r2SCAN meta-GGA run on Rh₂As in Fm3̄m, no. 225 finished: net spin moment = 0.00 μB/atom
HSE06 hybrid DFT run on LiBe₄AlN₄ in C2/m, no. 12 finished: theoretical smallest direct gap = 5.42 eV